Computed values

gaseous HfCl3(NCO), name: trichloro(isocyanato)hafnium; binary-encounter-Bethe (BEB) theory on Hartree-Fock orbitals with an ωB97M-V threshold (remark: not checked against measurements; Hartree-Fock's electronic state may differ from DFT's); electron-impact ionization rate coefficient (Maxwellian electrons, kT = 2 eV) 1.7e-16 m³/s; electron-impact ionization rate coefficient (Maxwellian electrons, kT = 3 eV) 2e-15 m³/s; electron-impact ionization rate coefficient (Maxwellian electrons, kT = 5 eV) 1.6e-14 m³/s; electron-impact ionization rate coefficient (Maxwellian electrons, kT = 10 eV) 9.8e-14 m³/s
fcc-Al Σ9(114) GB (symmetric tilt, [1-10] axis); r²SCAN (remark: this method missed its lab check); grain boundary energy 0.528 J/m²; excess volume per area 0.39 Å
second transition state in the aqueous cleavage of the Si-O bond of Si(CH2CH2CF3)(OH)2-OSiH3 (a cluster model of a low-k film or a silane's monolayer) by F⁻, 3 further explicit waters, etchant at 1 mol/L, associative path; at this point: Si-O breaks; B3LYP-D4/C-PCM; Si-O distance (bond to the leaving group) 2.313 Å; magnitude of the imaginary frequency 166 cm-1
the reaction Al(CH3CH(CH2)CH3)2Cl* → Al(CH3CH(CH2)CH3)2* + Cl* on Al-terminated RuAl(100); RPBE//rev-vdW-DF2; activation barrier from the adsorbed reactant 0.37 eV; energy of the transition state relative to the gas-phase reactant -0.09 eV
clean (110) surface of InP, reaction H2S(g) → SH* + H* (dissociative adsorption; SH goes to the In atom and H to the P atom) at two bonded surface atoms (bare In and bare P), calculated in a cell of 1.47 square nanometers; HSE06-D3(BJ)//r2SCAN+rVV10 (remark: its k-points omit Γ, so the gap may be too wide); calculated gap of the thin slab with its surface states (before the step) 2.37 eV; highest occupied level of the slab (before the step, relative to vacuum) -5.83 eV; lowest unoccupied level of the slab (before the step, relative to vacuum) -3.46 eV; calculated gap of the thin slab with its surface states (at the transition state) 2.43 eV; calculated gap of the thin slab with its surface states (with the products adsorbed) 2.44 eV
Pr-doped polar orthorhombic ZrO2 (Pca2₁) with Pr on 6.25% of cation sites and charge-compensating vacancies on 1.56% of O sites, no applied stress, one SQS realization with cell contents Zr30Pr2O63; r²SCAN; mean static permittivity (at fixed strain) 26.8; static permittivity along the long axis a (at fixed strain) 22.4; static permittivity along b (at fixed strain) 28.2; static permittivity along the polar axis c (at fixed strain) 29.8
2H-WSe2 in P63/mmc, Sn on W's site; DD-RSH-CAM; transition level above valence band (0/-1) 0.57 eV; transition level below conduction band (0/-1) 0.94 eV; transition level above valence band (-1/-2) 1.09 eV; transition level below conduction band (-1/-2) 0.42 eV
monoclinic HfO2, point defect F_O, charge 0, spin 1/2, on the O site with 3 Hf at a mean 2.08 Å, about C1 symmetry, nucleus: Hf with 7 O at 2.05 to 2.24 Å, 3.38 Å from the atom with the most spin; DD-PBE0 on HSE06 geometries; net spin on the atom (in its Voronoi cell) 0.030 electrons
AlIr in Pm-3m, (2 1 0)-oriented surface, outer planes as cut: Al/Ir/Al/Ir at depths of 0.0/0.7/1.3/2.0 Å; r2SCAN+rVV10//rev-vdW-DF2 (remark: not checked against measurements); surface energy (at mid-range chemical potentials) 2.40 J/m2
the gas-phase dissociative ionization e⁻ + ZnMe(iPr) → ZnMe⁺ + iPr + 2 e⁻; ωB97M-V//ωB97X-D3(BJ) (remark: not checked against measurements); thermochemical threshold energy at 0 K 9.90 eV
amorphous In-Ga-Zn oxide (In:Ga:Zn = 1:1:4), O atom (bonded to 1 In, 1 Ga and 2 Zn at 1.84 to 2.35 Å), defect-free, quenched sample 4; LAK on r2SCAN geometries (remark: such values missed their lab check; a learned potential made the glass; the sign means little, as η is near 1); quadrupole coupling C_Q of ¹⁷O -2.09 MHz
reaction Rh(acac)(CO)2(g) + AlI3(g) + 1/2 H2(g) → RhAl(s) + CH3CCC(CH3)O(g) + 2 CO(g) + 3/2 I2(g) + H2O(g), acac: acetylacetonate; CCSD(T) with measured sublimation enthalpies and rev-vdW-DF2's formation energy of the solid; reaction enthalpy at 298 K 3.19 eV
non-crystalline Al2O3 on (11-20)-oriented ZnO, O atom (bonded to 3 Al at 1.79 to 1.80 Å; 5.2 Å into the amorphous Al2O3 from the interface) in a stack; r2SCAN ΔSCF on HSE06 geometries (remark: atoms' shifts narrowly missed their lab check; one small model of the interface; includes this model's interface dipole); core-level O 1s binding-energy shift (relative to the mean line inside the ZnO) 1.06 eV
polar orthorhombic (Pca21) Hf0.5Zr0.5O2 with W on 6.25% of the cation sites and compensating vacancies on 3.12% of the cation sites, stress-free, one quasi-random Zr15Hf14W2O64 cell, single domain, axis 1 the long one and 3 along the polarization as counted from fluorite; r2SCAN+rVV10 (remark: not checked against measurements); elastic constant C44 85 GPa; elastic constant C55 83 GPa; elastic constant C66 122 GPa
Si–N bond cleavage in Si(NH2)3-NHSi(CH3)3 (a cluster model of SiCN) by H3PO4 in aqueous solution, 1 M etchant, 3 more waters treated explicitly, associative channel; ωB97M-V/C-PCM//B3LYP-D4 (remark: this method missed its lab check); Gibbs energy of the fourth intermediate relative to the separated reactants (adduct, 25 °C) -37.8 kJ/mol; Gibbs energy of the fifth transition state relative to the separated reactants (H transfer, 25 °C) -36.0 kJ/mol; Gibbs energy of the fifth intermediate relative to the separated reactants (adduct, 25 °C) -31.0 kJ/mol; Gibbs energy of the sixth transition state relative to the separated reactants (Si-O forms, 25 °C) -0.3 kJ/mol; Gibbs energy of the sixth intermediate relative to the separated reactants (adduct, 25 °C) -71.0 kJ/mol; Gibbs energy of the seventh transition state relative to the separated reactants (H transfer, 25 °C) -29.4 kJ/mol
single Y atom on freestanding 1H-TaS2 monolayer with an S divacancy formed by removing the top and bottom S atoms of one column; RPBE on rev-vdW-DF2 geometries (remark: the same calculation in r2SCAN+rVV10 missed its lab check); energy relative to the free atom (at the transition state for passing through) -3.17 eV; energy relative to an adatom on the pristine sheet (at the transition state for passing through) 2.70 eV
near-surface C out-diffusion in W(110), C areal density 1.8 nm⁻², from the energetically preferred site 2.15–4.3 Å below the surface to that in the top 2.15 Å; RPBE on rescaled rev-vdW-DF2 geometries; overall barrier (without zero-point energy) 1.70 eV
(110) surface of molybdenum with a 2×1 superstructure of oxygen in threefold hollows at half-monolayer coverage, C atom (bonded to H, N and C; one of 2 alike) of intact adsorbed pyridine, 0.89 nm⁻² coverage; r2SCAN+rVV10; bond length C-H 1.09 Å; bond length C-N 1.35 Å; bond length C-C 1.38 Å; height above the adsorbate-free surface's top heavy atom 1.6 Å
amorphous Ta2O5 surface with an OH density of 4.7 nm⁻², reaction [C5H7O2]* + HfCl4 → Cl* + [C5H7O2]HfCl3* at a full inhibitor layer of acetylacetone (enol) (bound by Hacac + OH* → C5H7O2* + H2O; 3.1 per nm²), less one molecule per cell,, 1.27 nm² supercell, gas pressure 10 Pa; transition-state theory on optB88-vdW//r2SCAN+rVV10 (remark: not checked against measurements; a higher saddle may lie on the way; from a constrained structure, not a true saddle; one patch of a glass that a learned potential made; the slab has a lower form; with estimated vibrations); log10 of the rate constant of the reaction from the adsorbed state in s⁻¹ (250 °C) -3.1
bare Rh(111) surface, O atom (bonded to C, and to Rh of the surface; accepting an H bond from O) of intact adsorbed hexafluoroacetylacetone (enol), 1.01 nm⁻² coverage; RPBE ΔSCF on r2SCAN+rVV10 geometries (remark: its lab check passed, but had no case like this); core-level O 1s binding energy (from the Fermi level, calibrated to one measured line) 530.41 eV
InGaZnO4 in the amorphous phase, Zn atom (with a share of the trapped electrons; neighbours O at 1.96, 2.02 and 2.05 Å; nearest metal Ga at 2.34 Å; 2.4 Å from the defect) at interstitial H (charge -1; as a hydroxyl; nearest metals Zn at 2.4 Å, Zn at 2.5 Å, Zn at 2.6 Å, In at 2.6 Å and Ga at 2.8 Å); r²SCAN (remark: such values missed their lab check; a learned potential made the glass; it may ionize in a larger cell; metals trap two of the electrons, and in HSE06 such forms are almost never as stable as charge +1); quadrupole coupling C_Q of ⁶⁷Zn -16.9 MHz; field-gradient asymmetry η 0.24
clean Si0.25Ge0.75(001)-2×1, band of the Si-Si stretch of SiH bonded to two Cl and Si (mixed with the motion of the slab's own bonds; symmetric Si-Cl stretch of Cl bonded to Si; one mode per cell) at the reacting site after the step SiH2Cl2(g) → SiHCl2* + H* (at the two atoms of one dimer (bare Si and bare Si)), cell covering 2.5 square nanometres; PBEsol (remark: the product may have lower forms); harmonic wavenumber 435 cm-1
F⁻-promoted aqueous Si-Si hydrolysis in Si(OH)3-SiH3 (Si cluster model), 1 M etchant, 3 more waters treated explicitly, associative channel; PBE0-D3(BJ)/SMD//B3LYP-D4 (remark: this method missed its lab check); Gibbs energy of the product complex relative to the separated reactants (25 °C) -90.8 kJ/mol
beta-Si3N4 in P63/m, point defect Cr_Si, charge +1, spin 1/2, about Cs symmetry, nucleus: Si with 4 N at 1.72 to 1.76 Å, 3.04 Å from the atom with the most spin, mean of 3 alike; r2SCAN on HSE06 geometries (remark: the isotropic part lacks core polarization); isotropic ²⁹Si hyperfine coupling a -24.6 MHz; axial ²⁹Si hyperfine coupling b (A∥ = a + 2b) -1.79 MHz
wurtzite AlN with Mg on 8.33% of the cation sites and Ti on 8.33% of the cation sites, (0001) film at -3% biaxial strain, one quasi-random Al40Mg4Ti4N48 cell; LDA (remark: not checked against measurements); static permittivity perpendicular to c (at fixed strain) 8.57; static permittivity along c (at fixed strain) 10.51
Hf(MeCp)2Me(OMe) adsorbed on amorphous Al2O3 with 7.2 OH per nm², coverage 0.45 per nm², intact; HSE06-D3//r2SCAN+rVV10 (remark: not checked against measurements; one small patch, and a learned potential made the glass; the surface is metastable, as it has a lower form; a bond of the surface opens); adsorption energy (negative if bound) -1.60 eV
Pt2Al in Pnma, r2SCAN structure, axes b < a < c; LAK; ballistic conductance per area (across the (111) plane) 0.474 ×10¹⁵ S/m²
NbC in Fm-3m, cleavage along the (111) plane, complementary C- and Nb-terminated surfaces, initial interplanar distance 1.29 Å at the cleavage plane; r2SCAN+rVV10 on r2SCAN geometries (remark: not checked against measurements); relaxed work of separation (both faces together, in the 1×1 cell) 9.08 J/m²; rigid work of separation (both faces together, unrelaxed) 10.52 J/m²; peak traction (in rigid separation, estimated at r2SCAN's peak opening) 67.0 GPa
gas-phase reaction IrO2 → IrO + O; RPBE//PBE0-D3(BJ) (remark: not checked against measurements; spin-orbit coupling is treated only roughly); reaction enthalpy at 298 K 565.8 kJ/mol
interstitial Ga in a bond-switching model of normal-density amorphous SiO2, net charge +3, mean of per-cell minimum-energy sites; r²SCAN (remark: this method missed its lab check; the glass is a bond-switching model); distance from Ga to its nearest atom 1.88 Å
CH3N(CH2)NH2 on the (111) surface of copper; rev-vdW-DF2; shortest bond from adsorbate C to surface Cu 2.01 Å; shortest bond from adsorbate N to surface Cu 2.10 Å; longest C-N bond length within the adsorbate 1.48 Å; N-N bond length within the adsorbate 1.45 Å
M-phase (P21/c) Hf0.5Zr0.5O2 (011) film with 8 layers of metal ions and vacuum on both sides, 2 H2O adsorbed on each side of the slab per 38 Å² cell, alternating Hf and Zr cation planes; one-shot HSE06 on r2SCAN+rVV10 orbitals and geometries (remark: not checked against measurements; sensitive to the arrangement of H; the k-mesh can miss a band edge); electron affinity (from the bulk band edge, face with the higher vacuum level) 2.12 eV; electron affinity (from the bulk band edge, face with the lower vacuum level) 1.99 eV